* orthorhombic Pb$_2$ZrTiO$_6$ (space group Amm2): PBE ε$_s$ 89.0; vs experiment: PbZr0.5Ti0.5O3 (alloy): static permittivity = 1800
* tetragonal HfGeZrTiO$_8$ (space group I$\bar{4}$): PBEsol ε$_s$ 23.8
* monoclinic YLu$_3$O$_6$ (space group Cm): r2SCAN ε$_s$ 19.8
* α-CsHF$_2$: PBEsol ε$_s$ 6.9